1. CaTe (space group F-43m): PBE density 3.11 g/cm³, cohesive energy 3.57 eV/atom; vs experiment: CaTe (B1, Fm-3m): density = 4.33 g/cm³; CaTe (Fm-3m): cohesive energy = 3.43 eV per atom (heats of formation)
2. MgFeCr4O8 (space group F-43m): r2SCAN+U density 4.71 g/cm³, energy above competing phases 2 meV/atom